Calculated properties

At the r2SCAN+U level, MgAlCrO4 spinel (space group Imma) shows a net magnetic moment of 0.0 μB per atom. According to r²SCAN, filled skutterudite CeRu4P12 has a net magnetic moment of 0.0 μB per atom. According to r²SCAN, cubic MnRh2S4 (space group Fd-3m) has a net magnetic moment of 0.0 μB per atom. According to r2SCAN+rVV10, hexagonal tantalum disulphide (TaS2) (space group P63/mmc) has a net magnetic moment of 0.2 μB per atom. At the r²SCAN level, rhombohedral Sr3CdIrO6 (space group R-3c) shows a net magnetic moment of 0.1 μB per atom. At the r2SCAN+U level, tetragonal FeSnSbO6 (space group P42nm) shows a net magnetic moment of 0.0 μB per atom. According to r²SCAN, ThFe2SiC (space group Cmcm) has a net magnetic moment of 0.0 μB per atom.